Simulation summary

Compound & System & Theory & Remark & Bader charge of the reacting Cl atom in the activated complex [e] & Bader charge of the reacting H atom in the activated complex [e] & Bader charge of the reacting O atom in the activated complex [e] \\
\hline
GaN(0001) with 0.75 ML Cl (relative to top-layer Ga) & ligand transfer Cl* + Hacac → acac* + HCl, which hands acac to a top Ga atom (originally bonded to 3 N and 2 Cl), 1.05 nm² cell & r2SCAN+rVV10 & other bonds change too; the polar slab has an unscreened field & -0.36 & 0.41 & -1.27 \\